Computed values

Compound; Symmetry; System; experiment; Theory; Remark; Result
tetragonal copper nitroprusside (FeCuC5N6O); -; -; -; MS1; -; largest spin moment on one atom 0.744 μB
Ba4 O12 Ru2 Ta1 Zr1; No. 166; -; -; hybrid DFT (HSE06); -; largest spin moment on one atom 1.164 μB
Cl6 Fe1 K1 Y1; No. 149; -; -; hybrid DFT (HSE06); -; largest spin moment on one atom 3.596 μB
Mg6 O2 Os1 S6; No. 139; -; -; HSE03; doubtful: differences from other cells or methods may come from unequal k-meshes, smearings or other settings; largest spin moment on one atom 1.162 μB
plutonium(III) oxysulfide (Pu2O2S); No. 164; +2.4% uniaxial strain parallel to [0001]; -; DFT-PBEsol; -; "largest spin moment on one atom 4.201 μB; energy relative to the unstrained cell 4.249 meV/atom; uniaxial stress, positive in tension 3.443 GPa"
Cr1 I3 Rb1; No. 12; -; -; mBJ; -; largest spin moment on one atom 3.722 μB
Cr1 Cu2 Ga1 O4; No. 164; collinear up-up-down state; -; DFT-PBEsol; -; "largest spin moment on one atom 2.749 μB; energy relative to the parallel start -30.28 meV per Cr atom"
F6 Rb2 Ru1 Tl1; No. 225; -; -; hybrid DFT (HSE06); -; largest spin moment on one atom 0.878 μB
S7 Se1 Sn2 V2; No. 156; lattice parameters set to Nb2Sn2S7Se values; -; rVV10; -; largest spin moment on one atom 1.178 μB
Lu2 Mg5 Pr1; No. 139; -; -; mBEEF; -; largest spin moment on one atom 2.316 μB
NdMgPO; R-3m; +0.8% biaxial strain in the (11-20) plane; -; hybrid DFT (HSE06); -; largest spin moment on one atom 2.823 μB
Ni1 O2 Rb3; No. 136; ferromagnetic (001) planes stacked antiferromagnetically; -; hybrid DFT (HSE06); -; largest spin moment on one atom 0.946 μB
spinel cobalt ferrite; -; 6 GPa; -; DFT-PBEsol; -; largest spin moment on one atom 2.170 μB
Pt4 Ru1 Ta1; No. 216; -; -; DFT (r2SCAN); -; "largest spin moment on one atom 1.762 μB; Poisson's ratio (Hill average) 0.309; longitudinal speed of sound in a polycrystal 4.703 km/s; transverse speed of sound in a polycrystal 2.471 km/s; elastic Debye temperature 325.6 K"
O4 Sn1 V1; No. 26; -; -; r²SCAN+rVV10; -; largest spin moment on one atom 0.881 μB
Hf3 S7 Se1 V1; No. 156; -; -; rVV10; -; largest spin moment on one atom 1.120 μB
O5 Pr2 S2 Ti2; No. 139; -; -; DFT (r2SCAN); -; largest spin moment on one atom 1.837 μB
K2NiPbO4; P2/m; spins alternating (100) planes; -; hybrid DFT (HSE06); -; largest spin moment on one atom 1.750 μB
Pt1 Se3 Te1 V1; No. 8; +3% (100) biaxial strain; -; MS-PBEl; -; largest spin moment on one atom 1.409 μB
Ba1 Cu2 Eu1 F2 Se2; No. 99; -1% (001) biaxial strain; -; DFT (r2SCAN); -; largest spin moment on one atom 6.563 μB
Li2 Mn1 O6 Te1; No. 146; 120° spiral magnetic order; -; PBEsol+U; -; "largest spin moment on one atom 2.567 μB; energy relative to the parallel start 10.94 meV per Mn atom"
Br4 Cs2 F2 Mn1; No. 139; -; -; DFT-PBEsol; -; "largest spin moment on one atom 2.865 μB; magnetocrystalline anisotropy (positive for an easy axis) 0.094 meV/atom; magnetocrystalline anisotropy per volume (positive for an easy axis) 0.495 MJ/m³; orbital moment of the most magnetic element 0.066 μB"
FeSCl7; P1; -; -; vdW-DF2; -; largest spin moment on one atom 3.666 μB
NaCrSe2; P-3m1; -; NaCrSe2 (R-3m): ordered moment = 2.36 μB (for Cr, powder neutron diffraction); HISS; -; largest spin moment on one atom 3.149 μB